| Compound | System | Method | Remark | Result |
|---|---|---|---|---|
| the reaction Co(CH2CHCH2)* → Co(CH2CHCH)* + H* on Si-terminated CoSi2(111) | - | RPBE//rev-vdW-DF2 | this method puts whole depositions too far uphill | reaction energy (each species adsorbed separately) 0.57 eV |
| bond-breaking step that turns adsorbed CH3O into adsorbed CH3 plus oxygen adatom on Al/Sc-terminated Al3Sc(111) | - | RPBE//rev-vdW-DF2 | not checked against measurements | reaction energy (each species adsorbed separately) -1.25 eV |
| reaction Rh(hfac)(CO)2* → Rh(hfac)(CO)* + CO* on Rh(111) | hfac: hexafluoroacetylacetonate | optB88-vdW//rev-vdW-DF2 | this method puts whole depositions too far uphill | reaction energy (each species adsorbed separately) 0.09 eV |
| reaction Ru(acac)* + O* → Ru* + CH3C(O)2CHC(CH3)O* on Ru(0001) | acac: acetylacetonate | rev-vdW-DF2 | this method puts whole depositions too far uphill | reaction energy (each species adsorbed separately) 0.95 eV |
| clean (110) surface of molybdenum | reaction [C5H7O2]* + Mo(C6H6)2 → [C5H7O2]Mo(C6H6)* + C6H6 at a full inhibitor layer of acetylacetone (enol) (bound by Hacac → C5H7O2* + ½ H2; 3.3 per nm²), in-plane cell area 1.54 nm² | r2SCAN+rVV10 | not checked against measurements; a structure isn't fully relaxed; the separated products may be too high | reaction energy (from the separated reactants to the separated products) 1.91 eV |
| bond-breaking step that turns adsorbed Ti(CH3)Cl into adsorbed Ti(CH3) plus chlorine adatom on N/Ti-terminated TiN(100) | - | rev-vdW-DF2 | this method puts whole depositions too far uphill | reaction energy (each species adsorbed separately) 1.56 eV |
| w-CoO(0001) with a bridging OH density of 5.7 × 10¹⁴ cm⁻² (Co native oxide model) | reaction [C5H7O2]* + MoCl5 → Cl* + [C5H7O2]MoCl4* at a full inhibitor layer of acetylacetone (enol) (bound by Hacac + OH* → C5H7O2* + H2O; 2.8 per nm²), in-plane cell area 1.40 nm² | r2SCAN+rVV10 | not checked against measurements | reaction energy (from the separated reactants to the adsorbed products) -2.12 eV |
| amorphous WO3 with 4.1 OH/nm² (model of the native oxide on W) | reaction pyridine → C5H4N* + H* (by C-H scission), in-plane cell area 1.46 nm² | optB88-vdW//r2SCAN+rVV10 | not checked against measurements; one patch of a glass that a learned potential made | reaction energy (from the separated reactants to the adsorbed products) 0.35 eV |
| methylated amorphous SiO2 (a model of SiOCH), with 2.8 Si-CH3 and 1.4 OH per nm² | reaction O-H* + SiHCl3 → O-SiHCl2* + HCl, 1.45 nm² cell | rev-vdW-DF2//r2SCAN+rVV10 | not checked against measurements; one patch of a glass that a learned potential made; the slab may have a lower form | reaction energy (from the separated reactants to the adsorbed products) -0.63 eV; reaction energy (from the separated reactants to the separated products) -0.42 eV; desorption energy of the gaseous product 0.21 eV |
| clean Si(100)-p(2×2) with buckled dimers | reaction AsH3 → AsH2* + H*, in-plane cell area 1.18 nm² | optB88-vdW//r2SCAN+rVV10 | not checked against measurements | reaction energy (from the separated reactants to the adsorbed products) -2.09 eV |
| the reaction SiH2I2* → SiHI2* + H* on Ni-terminated δ-Ni2Si(100) (axes b < a < c) | - | r2SCAN+rVV10//rev-vdW-DF2 | not checked against measurements; an adsorbate has partly split | reaction energy (each species adsorbed separately) -0.46 eV |
| the reaction AlClI2* → AlClI* + I* on Al-terminated θ-CuAl2(001) | - | optB88-vdW//rev-vdW-DF2 | this method puts whole depositions too far uphill | reaction energy (each species adsorbed separately) 0.03 eV |